{"formula": "thorium(IV) nitride (Th3N4)", "sg": "R-3m, No. 166", "case": "P_N (3-fold site), 25% P substitution", "xc": "DFT-HSE06", "a [angstrom]": 3.962, "cell parameter along the c axis [angstrom]": 29.28, "average distance from the impurity site to the 3 nearest atoms [angstrom]": 2.918, "relative change in volume per atom [%]": 12.85}